DFT results

BiAlO3 in No. 160, biaxial ε_∥ = -3%, (0001) plane; PET-MAD-S 1.6 (machine-learned potential); strain energy 26.01 meV/atom; direction-averaged in-plane stress σ_ip (positive for tension) -13.33 GPa
CaIrO3-type gallium oxide in No. 63; DFT-LDA (remark: doubtful: it includes the strain energy of another functional's geometry); ΔE (vs. C2/m phase) 252.1 meV/atom
ordered Ga0.75Al0.25Sb in No. 6; GGA-PBEsol; V/N 29 Å³ per atom
ordered Ta0.75Nb0.25C in No. 221, biaxial ε_∥ = +2.4%, (001) plane; GGA-PBE; V/N 12 Å³ per atom